With r²SCAN+rVV10, we obtain for Pb2SnI6 (space group R-3m) a formation energy from the elements of -0.94 eV atom⁻¹.

Calculations on Ti$_{2}$VMo$_{2}$ (space group R$\bar{3}$m) with PET-MAD-S 1.6 (machine-learned potential) yield a formation energy from the elements of -0.12 eV atom⁻¹.

Calculations on YAsO$_{2}$S (space group P3m1) with HSE06 yield a volume per atom of 15.5 Å3/atom.

With rSCAN, we obtain for Ca2ScRuO6 (space group Fm-3m) (remark: not the ground state) a formation energy from the elements of -2.68 eV atom⁻¹.

Calculations on Ta2SiGe (space group P2/m) with r2SCAN yield a formation energy from the elements of -0.13 eV atom⁻¹.

With mBEEF, we obtain for Sr$_{2}$RuAuSi$_{2}$ (space group P$\bar{4}$m2) a computed energy band gap of 0.00 eV.

Calculations on Lu2C3N6 (space group C2/m) with PBEsol yield a Debye temperature from elastic constants of 427.7 K.

Calculations on Al2CO (space group P-4m2) with PBEsol yield a CBM effective mass of 0.26 mₑ.